YCI (No. 12)
functional: PBE+rVV10L
electronic DOS in a window of about ±0.2 eV centered on the Fermi energy: 0.281 states/eV per atom

TiTa2N3(001) surface (No. 139), 19.5 Å film
functional: DFT (LDA)
electronic DOS in a window of about ±0.2 eV centered on the Fermi energy: 0.434 states/eV per atom

FeB-type TiSi (Pnma), (100) surface, 6.5 Å film
functional: DFT-PBE
remark: doubtful
electronic DOS in a window of about ±0.2 eV centered on the Fermi energy: 0.540 states/eV per atom

TiTaSi4(010) surface (No. 38), 3.5 Å film
functional: r2SCAN+SOC
electronic DOS in a window of about ±0.2 eV centered on the Fermi energy: 0.845 states/eV per atom

TaWMo2 (No. 225)
functional: r2SCAN+SOC
electronic DOS in a window of about ±0.2 eV centered on the Fermi energy: 0.441 states/eV per atom
average vF: 7.328 10⁵ m/s

3R-calcium disilicide(10-11) surface, 16.1 Å film
functional: DFT-PBE
electronic DOS in a window of about ±0.2 eV centered on the Fermi energy: 0.347 states/eV per atom

copper monotelluride (CuTe) (No. 225), (110)-oriented surface, 3.8 Å film
functional: DFT (LDA)
electronic DOS in a window of about ±0.2 eV centered on the Fermi energy: 1.100 states/eV per atom

NiAl5 (No. 12)
functional: DFT-PBEsol
electronic DOS in a window of about ±0.2 eV centered on the Fermi energy: 0.380 states/eV per atom

2H-tantalum disulfide (No. 194)
functional: DFT-PBEsol
electronic DOS in a window of about ±0.2 eV centered on the Fermi energy: 0.742 states/eV per atom

fcc technetium(001) surface, 3.9 Å film
functional: PBE+rVV10L
electronic DOS in a window of about ±0.2 eV centered on the Fermi energy: 1.283 states/eV per atom

Ni3Ga4 (C2/m), (110) surface, 10.9 Å film
functional: LDA (VWN)
electronic DOS in a window of about ±0.2 eV centered on the Fermi energy: 0.511 states/eV per atom

TaNbAsP(100) surface (No. 44), 5.0 Å film
functional: revPBE
electronic DOS in a window of about ±0.2 eV centered on the Fermi energy: 0.688 states/eV per atom

NbW2Mo2(100) surface (No. 12), 6.5 Å film
functional: DFT-PBE
electronic DOS in a window of about ±0.2 eV centered on the Fermi energy: 0.999 states/eV per atom

NiAsP(010) surface (No. 29), 5.6 Å film
functional: DFT-PBEsol
remark: doubtful
electronic DOS in a window of about ±0.2 eV centered on the Fermi energy: 0.155 states/eV per atom

TiVFe2 (P4/mmm), (110) surface, 8.1 Å film
functional: DFT-PBEsol
remark: doubtful
electronic DOS in a window of about ±0.2 eV centered on the Fermi energy: 0.719 states/eV per atom

germanium arsenide (GeAs) (No. 107), (100)-oriented surface, 9.3 Å film
functional: WC
remark: doubtful
electronic DOS in a window of about ±0.2 eV centered on the Fermi energy: 0.428 states/eV per atom

WMo2Ni2(100) surface (No. 12), 15.9 Å film
functional: RPBE
electronic DOS in a window of about ±0.2 eV centered on the Fermi energy: 0.861 states/eV per atom

W2Re (Fmmm), (001) surface, 6.6 Å film
functional: DFT-PBEsol
electronic DOS in a window of about ±0.2 eV centered on the Fermi energy: 1.004 states/eV per atom

PbCdTe2 (No. 166)
functional: r2SCAN+rVV10
remark: doubtful
electronic DOS in a window of about ±0.2 eV centered on the Fermi energy: 0.045 states/eV per atom

Zr3TaSe8 (No. 10), sheet, 1 layer
functional: optB86b-vdW
electronic DOS in a window of about ±0.2 eV centered on the Fermi energy: 0.323 states/eV per atom

SnHfGe2(11-20) surface (No. 160), 17.4 Å film
functional: DFT (r2SCAN)
remark: doubtful: the cells may differ in a second way, such as a distortion that only some of them made, so their differences needn't come from the stated change
electronic DOS in a window of about ±0.2 eV centered on the Fermi energy: 0.410 states/eV per atom

hafnium ditelluride (HfTe2) (No. 164), sheet, 2 layers
functional: rev-vdW-DF2
electronic DOS in a window of about ±0.2 eV centered on the Fermi energy: 0.185 states/eV per atom

B2 cobalt aluminide (No. 221)
functional: DFT-PBEsol
electronic DOS in a window of about ±0.2 eV centered on the Fermi energy: 0.407 states/eV per atom
average vF: 2.911 10⁵ m/s

MoCoSi(110) surface (No. 216), 9.8 Å film
functional: DFT (r2SCAN)
remark: doubtful
electronic DOS in a window of about ±0.2 eV centered on the Fermi energy: 0.524 states/eV per atom
spin polarization near the Fermi level: 38.52 %